Computed values

| crystal | case | theory | remark | result |
|---|---|---|---|---|
| rutile O$_{2}$Sn | tungsten atom occupying a tin lattice site, total spin moment of 0 μB in the +2 charge state and 1 μB in the +1 charge state | DFT-r2SCAN | - | ΔQ (+2/+1) 1.82 amu^½ Å; ΔR$_{max}$ between charge states +2 and +1 0.09 Å |
| CH$_{3}$N(CH)CHCHN(CH$_{2}$)CH$_{2}$* → CH$_{3}$N(C)CHCHN(CH$_{2}$)CH$_{2}$* + H* step on the Ni-terminated δ-Ni$_{2}$Si(100) slab (axes b < a < c) | - | RPBE//rev-vdW-DF2 | - | activation energy (E$_{a}$) relative to the adsorbed reactant state 1.09 eV |
| the gas-phase dissociative ionization e⁻ + RhCp(C2H4)(CO) → RhCp(C2H4)⁺ + CO + 2 e⁻ | - | ωB97M-V//ωB97X-D3(BJ) | not checked against measurements; far from the other functionals | thermodynamic threshold (T = 0 K) 8.51 eV |
| pristine (-111) facet of monoclinic-phase HfO$_{2}$ | ordered monolayer of the alcohol C10H5F17O (R-OH → RO* + H*, R = 1H,1H,2H,2H-perfluorodecyl, H* on a surface anion), 3-molecule cell, 3.44 molecules/nm² | rev-vdW-DF2 | this kind of calculation missed its lab check; protons moved, so the layer isn't quite the equation's product | z$_{max}$(molecules) − z$_{max}$(uncoated surface), excluding H atoms 12.6 Å |